Simulation summary

Calculations on Ba2SrAl2As4 [C2/m] with HSE06+SOC yield a undoped Seebeck coefficient with scattering by density of states (600 K) of -567 μV/K and a undoped Seebeck coefficient with scattering by density of states (900 K) of -402 μV/K. With HSE06+SOC, we obtain for CaIr2B2 [Fddd] a undoped Seebeck coefficient with scattering by density of states (300 K) of 3 μV/K, a undoped Seebeck coefficient with scattering by density of states (600 K) of 5 μV/K and a undoped Seebeck coefficient with scattering by density of states (900 K) of 7 μV/K.